When NbAsP (P2/c) is calculated with HSE06, the calculated band-gap energy is 0.00 eV. We ran HSE06+D3 on C3H3BrN2Se3 (P21/m) and found that its calculated band-gap energy is 2.27 eV. We ran HSE06 on Cu3Mn3Se8 (R-3m) (120° spin structure) and found that its calculated band-gap energy is 0.00 eV. We ran HSE06 on CoKO2 (P6_3/mmc) and found that its calculated band-gap energy is 4.00 eV. We ran HSE06 on Ti4O5 (I4/m) ((100) biaxial strain, ε = -1%) and found that its calculated band-gap energy is 0.00 eV. When SnPbS2 (Amm2) ((001) biaxial strain, ε = -1%) is calculated with HISS, the calculated band-gap energy is 0.98 eV. Experiment gives unstrained SnPbS2 (Pnma) an optical gap of 1.05 eV. When BaZrPbO5 (C2/c) (+0.5% biaxial strain in the (100) plane) is calculated with HSE06, the calculated band-gap energy is 2.73 eV. When MoBr4 (C2/m) (+1.6% uniaxial strain along [001]) is calculated with rVV10, the calculated band-gap energy is 0.00 eV. When SrBa2Br6 (P-62m) is calculated with r2SCAN+D3(BJ), the calculated band-gap energy is 4.13 eV. When ordered HgS0.25Se0.5Te0.25 (I-42m) is calculated with optB88-vdW, the calculated band-gap energy is 0.00 eV. When InPtMnTi (F-43m) is calculated with WC (remark: doubtful), the calculated band-gap energy is 0.00 eV. When D022 Al3Nb (I4/mmm) ((110) biaxial strain, ε = -1%) is calculated with HSE06, the calculated band-gap energy is 0.00 eV. When unstrained Al3Nb (phase not stated) is measured, the band gap is 0 eV (metallic, no gap). When ordered Hg0.75Zn0.25S0.25Te0.75 (R3m) (+5.4% [11-20]/[0001] shear strain) is calculated with HSE06 (remark: doubtful: the cell may not be fully relaxed), the calculated band-gap energy is 0.54 eV. We ran PBEsol+SOC on YPo (Fm-3m) and found that its calculated band-gap energy is 0.00 eV. When Al3Ga5N7As (P3m1) is calculated with LDA, the calculated band-gap energy is 0.00 eV. When NiLiC2O6 (R-3) is calculated with mTASK (remark: doubtful: so small a gap may close between the k-points), the calculated band-gap energy is 0.08 eV. We ran r2SCAN+rVV10 on Al2K2O2TeS (Pmm2) and found that its calculated band-gap energy is 0.00 eV. We ran BEEF-vdW on AuSrGe2 (Cmcm) ((001) biaxial strain, ε = +1%) and found that its calculated band-gap energy is 0.00 eV. We ran EV93 on K4CuAgSbBi (Cm) (+1% uniaxial strain along [001]) and found that its calculated band-gap energy is 1.31 eV. When VHf3O8 (Pm) is calculated with HSE06, the calculated band-gap energy is 2.54 eV. We ran r2SCAN on ordered PbHf0.5Ti0.5O3 (I4/mmm) and found that its calculated band-gap energy is 2.82 eV. When HgPbSeTe (Pmm2) is calculated with LDA, the calculated band-gap energy is 0.00 eV. We ran rVV10 on RhC6N6H3 (P-31m) ((0001) biaxial strain, ε = +2.4%) (remark: doubtful: it relaxed to a cell whose proportions differ from the given one's by over 8%) and found that its calculated band-gap energy is 5.08 eV. When C2H3P5O2 (P2_12_12_1) is calculated with rVV10, the calculated band-gap energy is 1.01 eV. We ran HSE06 on NiCr5Nb6 (Immm) (-2.4% uniaxial deformation along [001]) and found that its calculated band-gap energy is 0.00 eV. We ran optB88-vdW on CuNiRu (Imm2) (+2.4% uniaxial deformation along [010], cell otherwise fixed) and found that its calculated band-gap energy is 0.00 eV. We ran LDA on CaB2O4 (Cccm) and found that its calculated band-gap energy is 5.54 eV. When C3H6CrN2O6 (P2_1/m) (at a pressure of 2 GPa) is calculated with rVV10, the calculated band-gap energy is 1.23 eV. We ran MN12-SX on Al2SeSCl2 (Pm) (+2.4% uniaxial deformation along [010]) and found that its calculated band-gap energy is 4.67 eV. When Ga3NiSc3Ge2 (P-62m) is calculated with r2SCAN+rVV10, the calculated band-gap energy is 0.00 eV. We ran BEEF-vdW on ordered CsCaP0.5As0.5 (Pmma) and found that its calculated band-gap energy is 1.71 eV. When AlPdLa2 (P4/mmm) is calculated with OFR2, the calculated band-gap energy is 0.00 eV.